Calculations on LaGaWO6 in P-31c with r2SCAN yield an enthalpy of formation of -2.71 eV per atom.